First-principles data

formula; space group; system; theory; result
Zn2HgTe3 (zinc mercury telluride); P1; +2.4% strain along [001], no Poisson relaxation; r²SCAN; "average nearest-neighbor distance 2.694 angstrom; shortest Hg–neighbor distance in the first coordination shell 2.770 angstrom; maximum distance from Hg to its first-shell neighbors 3.162 angstrom"
Ti6Bi2O (titanium bismuth oxide); C2/m; -; GGA-PBEsol; heat of formation -0.69 eV/atom